First-principles data

NaAgTe in Cmme; PBEsol+D3(BJ); calculated band gap 1.80 eV